First-principles data

Task: estimate the Boltzmann equation in r2SCAN+U result for BiNiO$_4$ [I4$_1$md, tetragonal].
Answer: coherence fraction κ$_C$/κ$_L$ at room temperature (r2SCAN+U, BTE) 4.00 % and mean relative phonon linewidth at room temperature (BTE, r2SCAN+U) 1.60 %